Computed values

## Fe₂PdAlC [P4/mmm]
r²SCAN results
remark: doubtful
elastic constant C44: 52.37 GPa
orbital moment of the most magnetic element: 0.036 μB
Poisson's ratio (Hill average): 0.329
longitudinal speed of sound in a polycrystal: 6.023 km/s
transverse speed of sound in a polycrystal: 3.038 km/s
elastic Debye temperature: 442.9 K

## PbCd₃SeTe₃ [Pmm2], (001)-plane biaxial strain: +0.5%
r²SCAN results
volume: 36.5 Å³/atom

## YCuTe₂ [C2/m]
HSE12s results
calculated smallest direct gap: 1.337 eV
hole mass (harmonic mean over directions): 0.337 m_e

## MgHg2S3 [Cm], Cm order
HSE results
volume: 24.9 Å³/atom

## Hf4NiPd7Pb4 [P-43m]
MACE-MPA-0 (machine-learned potential) results
remark: without LO-TO splitting
highest zone-center phonon frequency: 144 cm-1

## Zn₇Al₃ [C2/m]
GGA-PBEsol results
lowest optical phonon at the zone centre (negative if imaginary): 72.59 cm⁻¹

## C₃₂H₃₀O₈S₂ [P1̄]
rVV10 results
remark: without LO-TO splitting
highest zone-center phonon frequency: 3126 cm-1

## Mn₃FePt₂Ni₆ [Pmm2]
GGA-PBEsol results
formation energy: -0.11 eV/atom